First-principles data

Compound  Symmetry  System  Functional  Remark  Defect formation energy relative to the lowest-energy Fe site at the Ni-rich limit where a native defect becomes spontaneous [eV]  Defect formation energy relative to the lowest-energy Fe site at the Si-rich limit where a native defect becomes spontaneous [eV]  ΔEf relative to the most stable Fe site (midpoint chemical potentials) [eV]
NiSi  Pnma  Fe on Si's site  RPBE  not checked against measurements  0.32  4.06  2.19